Within r2SCAN, Li6Ir2O7 in C2/m is found to have a ρ of 5.50 g cm⁻³ and a cohesive energy of the solid of 4.48 eV per atom.
The (100) surface of MgSn3Te4 in Pm-3m was studied in r²SCAN+rVV10, where its E_surf equals 0.36 J/m^2.
Within r2SCAN, BaNi3Ir2O12 in P-3 is found to have a magnetization M of 0.00 Bohr magnetons per atom.
Ca2Fe3O7 in P21 was studied in r2SCAN, where its shear modulus μ equals 43 GPa and its modulus of elasticity in tension equals 112 GPa.
Within r2SCAN, SrBS3 in P-1 (no spin) is found to have an enthalpy of formation of -1.22 eV per atom.
Within HSE06, Ti2Ge3SiF18 in P-1 is found to have a theoretical bandgap energy of 5.17 eV.
Within r2SCAN, Ca4AuSb3 in Pnma is found to have an enthalpy of formation of -1.06 eV per atom.
Within r2SCAN, Ca2Gd2O5 in Cmcm is found to have a magnetization M of 0.00 Bohr magnetons per atom.
ScGa5As in Pc was studied in r2SCAN, where its enthalpy of formation equals -0.39 eV per atom.
Hf2C in R-3m was studied in r2SCAN, where its average volume per atom equals 16.3 Å3/atom.
Within r2SCAN, Mn3PdGa8 in P4/mmm is found to have an enthalpy of formation of -0.20 eV per atom.
SrCeEuYBi2Au2O12 in P1 was studied in r2SCAN (remark: the magnetic order is undecided), where its largest atom-resolved magnetic moment equals 6.00 Bohr magnetons, its net magnetization equals 0.24 T and its FM stabilisation energy against the most favourable competing order equals 0.0 meV per magnetic atom.
MgMn2Rh2P4 in P-3m1 was studied in r²SCAN+rVV10, where its average volume per atom equals 15.1 Å3/atom.
Within r²SCAN+rVV10, Li3CaCuTe3 in R3m is found to have a shear modulus μ of 23 GPa and a modulus of elasticity in tension of 58 GPa.
Within r²SCAN+rVV10, the (201) surface of Li6SbN in Cmme is found to have an E_surf of 0.42 J/m^2.
vanadium(IV) oxide(B) in C2/m was studied in r²SCAN+U, where its ρ equals 4.02 g cm⁻³. As measured, it has a density of 4.05 g/cm³ (VO2(B)).
Within r²SCAN+rVV10, Ce2Co3P2N2 in Cmcm is found to have an average volume per atom of 14.7 Å3/atom.
TaWRe in I4mm was studied in r2SCAN, where its enthalpy of formation equals -0.22 eV per atom.
Within r²SCAN+rVV10, BiNbSb2Te6 in P3 (remark: the magnetic order is undecided) is found to have a largest atom-resolved magnetic moment of 0.46 Bohr magnetons, a net magnetization of 0.01 T, a magnitude of the spin polarisation P at the Fermi energy of 0.00 % and a FM stabilisation energy against the most favourable competing order of 0.0 meV per magnetic atom.
Within r2SCAN, 2H-barium manganese trioxide in P6_3/mmc is found to have a shear modulus μ of 29 GPa and a modulus of elasticity in tension of 79 GPa.
Within DD-RSH-CAM, K2Ca2NClF2 in R-3m is found to have a theoretical bandgap energy of 4.14 eV.
Dy2Mn3Si in R-3m was studied in r2SCAN, where its bulk modulus B0 equals 68 GPa.
Within HSE06, K3CoFe3O8 in P1 is found to have a largest atom-resolved magnetic moment of 3.85 Bohr magnetons and a net magnetization of 0.91 T.
Within r2SCAN, Ba3ZnP3 in P1 (non-spin-polarized) is found to have an enthalpy of formation of -1.03 eV per atom.